Calculations on the yttrium scandium gallium nitride YSc₂GaN₄ [R3m, #160] with GGA-PBEsol yield an elastic-constant Debye temperature TD of 633.4 K.